formula, symmetry, system, theory, remark, result
zinc-blende silicon carbide, -, "B-Al pair (B_{Si}–Al_{Si}), 3C polytype, charge 0, Cs symmetry, local vibrational mode: the only one, mostly of atoms other than the defect's B, in a phonon gap", PBEsol at r²SCAN's lattice, "its lab check passed, but had no case like this", harmonic wavenumber 698 cm-1
gaseous CdF2⁺, -, "doublet, cation of: cadmium difluoride", ωB97X-D3(BJ), -, zero-point energy 0.060 eV
gas-phase dissociation pyridazine⁻ → C4H3N2 (SMILES [c]1ccnnc1) + H⁻, -, -, ωB97M-V//ωB97X-D3(BJ), not checked against measurements; more diffuse functions might bind the anion more; the ion is at best metastable; a dipole-bound anion wouldn't show in this basis, dissociation energy at 0 K 3.98 eV
the aqueous cleavage of the Zr-O bond of Zr(OH)3-OZr(OH)3 (a cluster model of ZrO2) by H2SO4, -, "3 further explicit waters, etchant at 1 mol/L, its parts already together, a path on which the metal first binds the new group", PBE0-D3(BJ)/SMD//B3LYP-D4, "this method missed its lab check; includes the metal's uptake of water; the metal may hold too few waters; forms with a further bridge, which can be much lower, were left out", "Gibbs energy of the reactant complex relative to the separated reactants (25 °C) -100.2 kJ/mol; Gibbs energy of the first transition state relative to the separated reactants (Zr-O forms, 25 °C) -69.8 kJ/mol; Gibbs energy of the first intermediate relative to the separated reactants (with the bond whole and a new group other than water on the metal, 25 °C) -127.8 kJ/mol; Gibbs energy of the second intermediate relative to the separated reactants (with the bond whole and a new group other than water on the metal, 25 °C) -99.8 kJ/mol; Gibbs energy of the third transition state relative to the separated reactants (Zr-O breaks, 25 °C) -85.1 kJ/mol; Gibbs energy of the product complex relative to the separated reactants (25 °C) -93.5 kJ/mol"
amorphous In-Ga-Zn oxide (In:Ga:Zn = 3:2:1), -, "O atom (of a hydroxyl; neighbours Zn at 2.10 Å (which has 5 O), In at 2.30 Å (5 O), In at 2.47 Å (6 O), In at 2.58 Å (6 O); H at 0.975 Å; 0.97 Å from the defect) at interstitial H (charge -1; as a hydroxyl; nearest metals Zn at 2.3 Å, Ga at 2.5 Å, In at 2.7 Å, In at 2.7 Å and In at 2.7 Å)", HSE06 on r²SCAN geometries, "such values missed their lab check; a learned potential made the glass; it may ionize in a larger cell; metals trap two of the electrons, and in HSE06 such forms are almost never as stable as charge +1; includes a lasting rearrangement of the glass", quadrupole coupling C_Q of ¹⁷O -6.04 MHz; field-gradient asymmetry η 0.27
monoclinic gallium oxide, -, "C-C pair (C_{O}–C_{O}), charge -1, spin 1/2, on the O site with 3 Ga at a mean 1.87 Å and the O site with 3 Ga at a mean 1.87 Å, about C2h symmetry, nucleus: C with 1 C at 1.47 Å and 3 Ga at 1.99 Å, part of the defect and with the most spin, mean of 2 alike", DD-PBE0 on HSE06 geometries, -, isotropic ¹³C hyperfine coupling a 13.4 MHz; axial ¹³C hyperfine coupling b (A∥ = a + 2b) 28.0 MHz; net spin on the atom (in its Voronoi cell) 0.285 electrons
gas-phase reaction Zr(NHtBu)(OMe)3 → Zr(NH2)(OMe)3 + Me2C=CH2, -, -, PBE0-D3(BJ), not checked against measurements, reaction enthalpy at 298 K 76.3 kJ/mol; reaction entropy at 298 K and 1 bar 192 J/(mol K)
YAl3, "P6_3/mmc, hexagonal", interstitial N (N_{i}), r²SCAN + defect scattering theory, not checked against measurements, residual resistivity in the dilute limit (averaged over directions) 41.5 μΩ cm per at.%; residual resistivity in the dilute limit (along a) 56.3 μΩ cm per at.%; residual resistivity in the dilute limit (along c) 12.0 μΩ cm per at.%
5-atom Ni cluster on bare Ti-terminated TiN(111), -, "most stable configuration found, no reaction with the surface", RPBE, the same calculation in r2SCAN+rVV10 missed its lab check; the slab's magnetism may be an artefact, energy per atom relative to the bulk metal -0.24 eV; binding energy per atom against free atoms (positive if bound) 4.37 eV; energy to split into adsorbed clusters of 3 and 2 atoms 0.47 eV
gaseous SnH3(CF3)⁻, -, "doublet, anion of: trihydrido(trifluoromethyl)tin", ωB97X-D3(BJ), -, highest Hirshfeld spin population on one H atom 0.20; Hirshfeld spin population on the trifluoromethyl ligand 0.24
clean Cu(111), -, "ordered monolayer of the amine C8H19N (R-NH2 → RNH2*, R = octyl), molecular coverage 4.55 nm⁻², 1 per periodic cell", optB88-vdW on rev-vdW-DF2 geometries, this kind of calculation missed its lab check; such changes were mostly too negative; noisy by about 0.05 eV, change in work function on coating -2.76 eV
clean W(110), -, "inhibitor layer of 2,2,6,6-tetramethyl-3,5-heptanedione (enol) (bound by Hthd → C11H19O2* + ½ H2), cell footprint 1.48 nm²", optB88-vdW//r²SCAN+rVV10, r2SCAN+rVV10 missed its lab check on layers' densities and losses; this form may be reached only by further steps, saturation coverage (until sites run out or further molecules gain over 2.0 eV less than the first) 1.3 molecules per nm²
"second transition state in the aqueous cleavage of the Ge-Si bond of GeH-Si at a corner of a ten-atom cage cut from silicon and capped with H, as on a (111) face, with Si elsewhere (a cluster model of SiGe) by F⁻", -, "3 further explicit waters, etchant at 1 mol/L, direct path with no adduct; at this point: H transfer", B3LYP-D4/C-PCM, -, Ge-Si distance (bond to the leaving group) 4.335 Å; magnitude of the imaginary frequency 972 cm-1
electron-impact ion-pair formation from gas-phase CFClBrI giving CFBrI⁺ and Cl⁻, -, -, CCSD(T)//ωB97X-D3(BJ), not checked against measurements, thermochemical threshold energy at 0 K 7.42 eV
gaseous AlCl2(NEtMe)⁻, -, "doublet, anion of: dichloro(ethylmethylamido)aluminium", ωB97X-D3(BJ), -, Hirshfeld charge on the Al atom 0.13 e; Hirshfeld charge on each Cl atom -0.36 e; Hirshfeld charge on the ethylmethylamido ligand -0.41 e; Hirshfeld spin population on the Al atom 0.74; Hirshfeld spin population on each Cl atom 0.08; Hirshfeld spin population on the ethylmethylamido ligand 0.10
dissociative electron attachment to gas-phase LuOF yielding F⁻ and LuO, -, -, PBE0-D3(BJ)//ωB97X-D3(BJ), not checked against measurements, thermochemical threshold energy at 0 K 2.32 eV
Al(CH3)2Cl2* → Al(CH3)Cl2* + CH3* on Al-terminated Al3Ta(110), -, -, rev-vdW-DF2, "a lower path, on which other bonds change too, may exist", Al-C distance in the transition state (breaking bond) 3.59 Å; magnitude of the transition state's imaginary frequency (rigid slab) 38 cm-1; net Bader charge on the adsorbate in the transition state -0.82 e; zero-point correction to the forward barrier -0.01 eV
"second intermediate in the aqueous cleavage of the In-O bond of In(OH)2(H2O)-OGa(OH)2(H2O) (a cluster model of an oxide of In, Ga, Zn or Sn, such as IGZO or ITO) by oxalic acid", -, "3 further explicit waters, etchant at 1 mol/L, a path on which the metal first binds the new group; at this point: with the bond whole and a new group other than water on the metal", ωB97M-V/SMD//B3LYP-D4, -, In-O Wiberg bond order (bond to the leaving group) 0.32; intrinsic atomic orbital charge on the central In 1.58 e; intrinsic atomic orbital charge on the leaving O -0.85 e
amorphous InGaZnO4 (cooled at 3 K/ps), -, "O atom (bonded to 1 In, 2 Ga and 1 Zn; to 1 In, 1 Ga and 1 Zn without the defect; 2.77 Å from the defect) at interstitial H (charge -1; as a hydroxyl; nearest metals Zn at 2.5 Å, Zn at 2.6 Å, Ga at 2.7 Å, Zn at 2.8 Å and Ga at 3.2 Å)", LAK on r²SCAN geometries, "such values missed their lab check; a learned potential made the glass; metals trap two of the electrons, and in HSE06 such forms are almost never as stable as charge +1; includes a lasting rearrangement of the glass", quadrupole coupling C_Q of ¹⁷O -2.26 MHz
wurtzite GaN with Sc on 4.17% of the cation sites, -, "stress-free, one quasi-random Ga46Sc2N48 cell", r²SCAN+rVV10, not checked against measurements, static permittivity perpendicular to c (at fixed strain) 9.70; static permittivity along c (at fixed strain) 10.79
HF adsorbed on Ni-terminated δ-Ni2Si(100) (axes b < a < c), -, -, optB88-vdW//rev-vdW-DF2, the same calculation in rev-vdW-DF2 missed its lab check, adsorption energy (negative if bound) -0.30 eV
interstitial F in amorphous In-Ga-Zn-O with an In:Ga:Zn atomic ratio of 1:1:2, -, "site occupied as fluoride at defect charge -1, F lying 2.10 Å from one Zn and 2.20 and 2.44 Å from two In cations, electron chemical potential at the CBM, ½F2 reference state", HSE, a learned potential made the glass; not checked against measurements; one site in one model, formation energy (charge -1) -3.38 eV
gaseous WF5(SH), -, name: pentafluoro(sulfanyl)tungsten, ωB97X-D3(BJ), -, shortest W-F distance (center to ligand) 1.832 Å; longest W-F distance (center to ligand) 1.864 Å; W-S distance 2.341 Å; smallest F-W-F angle 84 degrees; largest F-W-F angle 170 degrees; smallest F-W-S angle 82 degrees
β-silicon nitride, "P6_3/m, hexagonal", "vacancy-vacancy pair (V_{Si}–V_{N}), charge +1, spin 1, on the N site with 3 Si at a mean 1.73 Å, about C1 symmetry, nucleus: Si with 4 N at 1.70 to 1.75 Å, 1.7 Å from the atom with the most spin", PBEsol on HSE06 geometries, -, net spin on the atom (in its Voronoi cell) 0.002 electrons
anatase TiO2/GeO2 (001) superlattice, -, "2/2 cation-plane stacking, zero stress, P21/m, ideal anatase axes a ≤ b", PBEsol on r²SCAN+rVV10 geometries, not checked against measurements, mean Born effective charge of O along a -2.55 e; mean Born effective charge of O along b -2.66 e; mean Born effective charge of O along c -2.34 e
the gas-phase reaction Rh(iPr-amd)(C2H4)2 + NH3 → Rh(NH2)(C2H4)2 + HiPr-amd, -, "iPr-amd: N,N'-diisopropylacetamidinato", ωB97M-V//PBE0-D3(BJ), not checked against measurements; the saddle lies below the separated products; the barrier from the reactants' complex may be much higher, "activation enthalpy at 298 K (one step, from separated reactants) 8.1 kJ/mol; Gibbs energy of activation at 298 K and 1 bar (one step, from separated reactants) 58 kJ/mol; Gibbs energy of activation at 500 K and 1 bar (one step, from separated reactants) 91 kJ/mol; Gibbs energy of activation at 700 K and 1 bar (one step, from separated reactants) 124 kJ/mol"
α-cristobalite SiO2(101) with 4.9 NH2 per nm², -, "reaction N-H* + SiMe3(NMe2) → N-SiMe3* + HNMe2 (SiMe3(NMe2) = (dimethylamino)trimethylsilane), 1.63 nm² cell", r²SCAN+rVV10, "the slab has a lower form; the surface is metastable, as it has a lower form", length of the new Si-N bond in the product 1.74 Å
alpha-quartz GeO2, P3121, "N on O's site, charge -1, atom: O with 2 Ge at 1.73 to 1.80 Å, 3.0 Å from the defect", r²SCAN ΔSCF, such values missed their lab check, core-level O 1s binding-energy shift (relative to the perfect crystal) -1.11 eV; initial-state part of the O 1s shift (relative to the perfect crystal) -1.02 eV; final-state (screening) part of the O 1s shift (relative to the perfect crystal) -0.09 eV
oxygen-containing [1-10] symmetric tilt boundary Σ11(113) in bcc molybdenum, -, "interstitial occupancy, solute areal density of 1.01×10¹⁴ cm⁻²", LAK + Landauer transport, the same calculation in r2SCAN missed its lab check on pure metals' clean boundaries; may not be converged, specific resistance added to the clean boundary's 0.087 fΩ m²; specific resistance 0.997 fΩ m²; mean electron reflection probability 53.9 %; Landauer conductance per area 0.5412 ×10¹⁵ S/m²
clean monoclinic ZrO2(-111), -, "ordered monolayer of the carboxylic acid C9H18O2 (R-COOH → RCOO* + H*, R = octyl, H* on a surface anion), molecular coverage 4.51 nm⁻², 2 per periodic cell", rev-vdW-DF2, this kind of calculation missed its lab check; such changes were mostly too negative, "change in work function on coating (the step in the vacuum level, with no band bending) -1.35 eV"
a-ZrO2/a-SiO2 stack, -, O atom (bonded to 3 Zr at 2.04 to 2.13 Å; 5.3 Å into the amorphous ZrO2 from the interface) in a stack, HSE, one small model of the interface, intrinsic-atomic-orbital (IAO) charge of O (ground state) -0.79 e
the reactant complex of the gas-phase reaction MoOF4 + Si(NH2)(OSiH3)3 → MoO(NH2)F3 + SiF(OSiH3)3, -, singlet; second reactant: a molecular model of an amino group on oxide; surface modeled: silicon oxynitride, ωB97M-V//ωB97X-D3(BJ), not checked against measurements, enthalpy at 298 K relative to the separated reactants -90.1 kJ/mol